First-principles data

crystal  symmetry  case  theory  remark  heat of formation [eV atom⁻¹]
NiPtFe2  P4/mmm  3 + 3 superlattice  RPBE  doubtful: it includes the strain energy of another functional's geometry  -0.13
Ag3Au3Sn2  P-6m2  -  r²SCAN+D3(BJ)  doubtful: it includes the strain energy of another functional's geometry  -0.02
TiPtSiGe  Pm  (1+1) SL  PET-OMAD-S (machine-learned potential)  -  -0.58
Sb2SeTe2  -  sheet  PET-OMat-S+D3(BJ) (machine-learned potential)  -  -0.09
Ti2PBr  P-6m2  -  DFT (PBE)  -  -0.85
YTaSiGe  Pmc2_1  (1+1) SL  MACE-MPA-0 (machine-learned potential)  -  -0.48
ordered Zn0.5Cd0.5O  P4/mmm  -  DFT (PBEsol)  -  -1.12
TiReS2Te2  P3m1  -  rev-vdW-DF2  -  -0.53
WB4  Immm  -  r2SCAN meta-GGA  -  -0.12
ordered GaAlSe1.5S1.5  P1  (2+2) SL  DFT (PBE)  -  -0.78
HgAlGaS4  P2  2 + 2 superlattice  DFT (PBEsol)  -  -0.71
NbNI  -  ultrathin sheet  DFT-LDA  doubtful: it includes the strain energy of another functional's geometry  -0.61